| Crystal | Symmetry | System | Functional | Remark | Result |
|---|---|---|---|---|---|
| hexagonal tantalum nitride | P6̄m2 | (101̄0) cleavage through a layer of substitutional Si on N sites, WC-type structure, 2.95 Si per nm² or 1 per 4 primitive cells of the plane, neutral cell, cut between atomic planes 1.70 Å apart, with N outermost on one side and Ta on the other | DFT-r2SCAN | r2SCAN probably overstates the clean faces' magnetism; the guest affects this cut only indirectly | decohesion stress at 0.25 Å opening without atomic relaxation 43.7 GPa; decohesion stress at 0.45 Å opening without atomic relaxation 53.7 GPa; decohesion stress at 0.52 Å opening without atomic relaxation 54.2 GPa; decohesion stress at 0.65 Å opening without atomic relaxation 52.7 GPa; decohesion stress at 0.9 Å opening without atomic relaxation 43.4 GPa; decohesion stress at 1.4 Å opening without atomic relaxation 16.4 GPa |
| aqueous cleavage of the Ge-Ge bond of GeH3-GeH3 (a cluster model of germanium) by water (helped by H3PO4) | - | 3 further explicit waters, etchant at 1 mol/L, an alternative to the lowest path found, direct path with no adduct | LC-ωPBE-D3(BJ)/SMD//B3LYP-D4 | this method missed its lab check; ωB97M-V's barriers for Ge and SiGe are far above those from measured etch rates | Gibbs free energy of activation ΔG‡ at 25 °C for the greatest climb from the reactants or any previously reached minimum 189.8 kJ mol⁻¹ |
| HZO | Pc | carbon at the oxygen position adjacent to nitrogen at the oxygen position, polar orthorhombic phase, Hf and Zr in alternate (001) planes, charge 0, spin 1/2, on the O site with 2 Hf and 2 Zr at a mean 2.19 Å and the O site with 2 Hf and 2 Zr at a mean 2.19 Å, about C1 symmetry, nucleus: O with 2 Zr at 2.03 to 2.18 Å and 1 Hf at 2.10 Å, 2.73 Å from the atom with the most spin | DFT-HSE06 | - | smallest-magnitude principal value of the ¹⁷O hyperfine tensor -4.68 MHz; ¹⁷O principal hyperfine coupling constant (middle by magnitude) -4.73 MHz; largest-magnitude principal value of the ¹⁷O hyperfine tensor -16.9 MHz; core correction A_1c to the ¹⁷O Fermi-contact hyperfine coupling 2.99 MHz |
| the gas-phase dissociative electron attachment e⁻ + MoO2H(iPr-amd) → MoO2(iPr-amd) + H⁻ | - | iPr-amd: N,N'-diisopropylacetamidinato | r2SCAN-D4//ωB97X-D3(BJ) | not checked against measurements | thermochemical threshold at 0 K 1.79 eV |
| dissociation of adsorbed CH₃CH₂I into adsorbed C₂H₅ and I on I-precovered Ir(111) (4.8 I atoms per nm²) | - | 1.03 nm² cell | rev-vdW-DF2 | this method missed its lab check on clean surfaces' barriers; any barrier to entering the layer is left out; further bonds break past the saddle | transition-state energy relative to the gas-phase reactant -0.27 eV |
| hydrolysis of the Ge–O bond in the GeO₂ cluster model Ge(OH)₃-OGe(OH)₃ by H2O in aqueous solution | - | 2 further explicit waters, in pure water, associative path | r2SCAN-D4/SMD//B3LYP-D4 | this method missed its lab check; the change with temperature is unreliable | base-10 logarithm of the per-bond Eyring rate (s⁻¹) in neat water at 80 °C 5.0; base-10 logarithm of the per-bond Eyring rate (s⁻¹) in neat water at 160 °C 4.4 |
| SiO₂/Si₀.₅Ge₀.₅(001) strained to Si | - | Si dangling bond (backed by two Si and one Ge, a centre of the Pb family) with added Cl near the interface, 0.9 Å into the Si0.5Ge0.5 from interface 1 | DFT-HSE06 | one site in one model; shallow levels aren't counted; a lower structure may be missing | sole stable charge state within the Si₀.₅Ge₀.₅ band gap 0.00 e |
| monoclinic ZrO2 | P21/c | F on O's site next to La on Zr's site, charge 0, on the O site with 3 Zr at 2.05 to 2.16 Å | DFT-r2SCAN | - | atoms-in-molecules (AIM) charge of one oxygen atom 2.2 Å from the defect's center -1.30 e; atoms-in-molecules (AIM) charge of one oxygen atom 2.3 Å from the defect's center -1.36 e; atoms-in-molecules (AIM) charge of one oxygen atom 2.4 Å from the defect's center -1.29 e; atoms-in-molecules (AIM) charge of one oxygen atom 2.6 Å from the defect's center -1.35 e; atoms-in-molecules (AIM) charge of one zirconium atom 2.7 Å from the defect's center 2.65 e; atoms-in-molecules (AIM) charge of one zirconium atom 2.8 Å from the defect's center 2.67 e |
| gaseous InCl2(Me-amd) | - | name: dichloro(N,N'-dimethylacetamidinato)indium | G0W0@ωB97X-D3(BJ)//ωB97X-D3(BJ) | not checked against measurements | vertical ionization energy from occupied level 14 (counted from the HOMO, degenerate levels as one) 17.0 eV; vertical ionization energy from occupied level 15 (counted from the HOMO, degenerate levels as one) 18.1 eV; vertical ionization energy from occupied level 16 (counted from the HOMO, degenerate levels as one) 21.8 eV; vertical ionization energy from occupied level 17 (counted from the HOMO, degenerate levels as one) 23.4 eV; vertical ionization energy from occupied level 18 (counted from the HOMO, degenerate levels as one) 23.5 eV; vertical ionization energy from occupied level 19 (counted from the HOMO, degenerate levels as one) 24.5 eV |
| Mn substituting for Ti at the (131) twin boundary in C54 TiSi2 | - | substituting for Ti 1.0 Å from the boundary plane, one solute atom per 0.73 nm², with a the shortest axis and c the longest | DFT-r2SCAN | not checked against measurements | segregation energy relative to a substitutional site in bulk TiSi₂ (negative = favorable segregation) -0.30 eV |
| HfO₂ in the polar orthorhombic Pca2_1 structure with N substituted on 1.56% and F on 1.56% of the anion sites | - | stress-free, Hf32O62NF cell, lowest unconstrained path found for polarization reversal in 32 formula units | DFT-r2SCAN | not checked against measurements | polarisation switching barrier 63.1 meV per formula unit |
| Nb₂O₅ in non-crystalline form | - | reaction Nb-O + HF → Nb-F + H-O of one molecule with one Nb-O bond, at one 1.88 Å bond picked for a low product, with the attacked Nb bonded to 5 O, and the leaving O to 2 Nb at an angle of 99° to the bond | r2SCAN+rVV10 | this method missed its lab check on reaction energies; a learned potential made the glass; other bonds change too; the search is unsure in glasses with a metal; the molecule splits at another bond first; the attacked bond doesn't fully break | Δ_rE relative to the infinitely separated molecule and glass, negative if exoergic -1.71 eV |
| clean Si(001)-2×1 | - | neutral Te atom on Si's site, 2.36 nm² cell | rev-vdW-DF2//r2SCAN+rVV10 | r2SCAN+rVV10 missed its lab check; a structure isn't fully relaxed; its electronic state is in doubt; may include the trapping of the dopant's carrier | third-layer segregation energy between the dimer rows, referenced to the ninth layer, negative if favourable -0.62 eV; segregation energy from layer 9 to layer 4 (between dimer rows), negative if favorable -0.57 eV; segregation energy to the 6th atomic layer from the 9th (negative = energetically favored) -0.26 eV |
| the aqueous cleavage of the Si-O bond of Si(OH)F2-OSiH3 (a cluster model of SiO2) by H3PO4 with H3O⁺ | - | 3 further explicit waters, etchant at 1 mol/L, its parts already together, associative path | LC-ωPBE-D3(BJ)/SMD//B3LYP-D4 | this method missed its lab check; the change with temperature is unreliable | log10 of the pseudo-first-order Eyring rate constant per bond in s⁻¹ at 80 °C and 1 mol/L preassociated etchant 1.5; log10 of the pseudo-first-order Eyring rate constant per bond in s⁻¹ at 160 °C and 1 mol/L preassociated etchant 1.7 |
| (110) face of In₀.₅Ga₀.₅As with no preadsorbed species | - | etch step CH3Cl(g) → CH3 (on 1 As) + Cl (on 1 In) (CH3Cl breaking its C-Cl bond), 1.46 nm² cell | RPBE//r2SCAN+rVV10 | not checked against measurements; the alloy is an ordered stand-in | E_a (from the adsorbed state) 0.77 eV; transition-state energy minus the sum of the isolated reactant energies 0.80 eV; activation energy of the reverse reaction 1.52 eV; overall barrier height (largest energy of any state relative to any preceding state) 0.80 eV |
| adsorbed Au monomer on ML 1T-HfSe₂ | - | - | rev-vdW-DF2 | the same calculation in r2SCAN+rVV10 missed its lab check on metal adatoms | E_ads (vs. isolated atom, negative = bound) -1.468 eV |
| hydroxylated monoclinic HfO₂(1̄11) slab carrying 2.3 terminal OH groups, 2.3 bridging OH groups and 2.3 H₂O molecules per square nanometer of surface | - | C atom (in C4F5; bonded to 2 F and C) of reacted hexafluorobutadiene (split into F (on Hf) and C4F5 (on O)), coverage 0.76 per nm² | HSE06 ΔSCF on r2SCAN+rVV10 geometries | its lab check passed, but had no case like this; other products may be lower; less sure, as electrons probably drifted into a level that the hole pulls down | E_B(C 1s) (adsorbate-free surface E_vac = 0, calibrated to one experimental line) 294.20 eV |
| amorphous-Al₂O₃/bixbyite-In₂O₃(001) stack | - | In atom (bonded to 5 O at 2.08 to 2.26 Å; 2.7 Å from the defect's centre; 0.8 Å into the bixbyite In2O3 from the interface) at an O vacancy with added F (charge +1; 1.4 Å into the amorphous Al2O3 from the interface) in a stack | PBEsol ΔSCF on HSE06 geometries | atoms' shifts narrowly missed their lab check; one small model of the interface | ΔE_B(In 3d) relative to the same atom in the defect-free system 0.58 eV; initial-state contribution to the In 3d core-level shift relative to the same atom without the defect 0.58 eV; screening part of the defect-induced In 3d core-level shift (same atom, with vs. without the defect) 0.00 eV |
| single Pt atom adsorbed on the Rh(111) surface at a biaxial tensile strain of 1.5% | - | - | transition-state theory on PBEsol | not checked against measurements | hopping rate per path in the easiest direction at 25 °C 1.4e+09 s⁻¹; hopping rate per path in the easiest direction at 100 °C 5.7e+09 s⁻¹; hopping rate per path in the easiest direction at 250 °C 2.8e+10 s⁻¹; hopping rate per path in the easiest direction at 400 °C 6.7e+10 s⁻¹ |
| rhombohedral bismuth(III) selenide | - | silver at the bismuth position | DFT-HSE06 | a further charge may be stable; this method missed its lab check | most positive stable charge state 0.00 e; q_min (lowest stable charge state) -2 e |
| wurtzite aluminum nitride | - | sulfur at the nitrogen position adjacent to zirconium at the aluminum position, charge 0, spin 1, about C3v symmetry, nucleus: S with 3 Al at 2.19 Å and 1 Zr at 2.43 Å, part of the defect, 2.43 Å from the atom with the most spin | DFT-HSE06 | the isotropic part lacks core polarization | sulfur-33 hyperfine interaction principal value closest to zero -10.6 MHz; sulfur-33 hyperfine interaction principal value of second-largest magnitude -10.6 MHz; ³³S principal hyperfine coupling constant of largest magnitude -12.4 MHz |
| an extra Ge atom in amorphous Si4O5N2 | - | charge 0, mean over cells' lowest sites | DFT-r2SCAN | not checked against measurements; a learned potential made the glass | solution energy referenced to bulk Ge 1.31 eV; solution energy relative to a free germanium atom -2.56 eV |
| In-Ga-Zn oxide (amorphous, 1:4:1 metal atomic ratio) | - | In atom (with a share of the trapped electrons; neighbours O at 2.25, 2.26, 2.28 and 2.28 Å; nearest metal Ga at 2.93 Å; 4.62 Å from the defect) at interstitial H (charge -1; as a hydroxyl; nearest metals Ga at 2.4 Å, In at 2.7 Å, Ga at 3.0 Å, Ga at 3.3 Å and Ga at 3.4 Å) | LAK on r2SCAN geometries | such values missed their lab check, which had only other elements; a learned potential made the glass; metals trap two of the electrons, and in HSE06 such forms are almost never as stable as charge +1; includes a lasting rearrangement of the glass; the sign means little, as η is near 1 | C_Q(¹¹⁵In) -184 MHz; quadrupole asymmetry parameter η 0.93 |
| entrance-channel complex of the gas-phase Ga(C₂H₅)₂(CH₃) + Al(CH₃)₃ → Ga(C₂H₅)(CH₃)₂ + Al(C₂H₅)(CH₃)₂ exchange reaction | - | singlet | ωB97X-D3(BJ) | - | r(Ga–C) of the scissile bond 1.98 Å; Mayer bond order of the Ga–C bond broken in the reaction 1.06; r(Al–C) of the scissile bond 2.13 Å; Mayer bond order of the Al–C bond broken in the reaction 0.59; separation of the gallium and carbon atoms between which the reaction forms a bond 2.18 Å; Mayer bond index of the Ga-C bond that the reaction creates 0.56 |